Calculated properties

Mg2CdHgI8 (Pm); PBE+D3; hole effective mass m_h* harmonically averaged over directions 1.180 m_e
Cd2H3F (Pn-3m); r²SCAN; hole effective mass m_h* harmonically averaged over directions 0.378 m_e; maximum phonon frequency at Γ (simulation cell) 1006 cm⁻¹
2H-S2Sn; optB86b-vdW; hole effective mass m_h* harmonically averaged over directions 0.663 m_e
CdPbSSe (P3m1); GGA-PBE; hole effective mass m_h* harmonically averaged over directions 0.522 m_e